α-germanium, substitutional Al dopant complexed with the O interstitial, at the measured lattice, charge -1, atom: Ge with 1 O at 1.76 Å and 3 Ge at 2.42 to 2.43 Å, 1.8 Å from the defect | r2SCAN | Bader charge of Ge (ground state): 0.59 e | change in the Bader charge of Ge (from the perfect crystal): 0.59 e
rutile germanium dioxide (space group P4_2/mnm), substitutional F impurity at the O site complexed with a substitutional N impurity at the O site, charge 0 | r2SCAN | Bader charge of Ge (mean over 2 atoms 1.5 Å from the defect's centre): 2.50 e | Bader charge of O (mean over 4 atoms 2.4 Å from the defect's centre): -1.29 e | Bader charge of Ge (one atom 3.1 Å from the defect's centre): 2.52 e | Bader charge of Ge (one atom 3.2 Å from the defect's centre): 2.60 e | Bader charge of O (mean over 4 atoms 3.6 Å from the defect's centre): -1.29 e | Bader charge of O (mean over 4 atoms 3.7 Å from the defect's centre): -1.30 e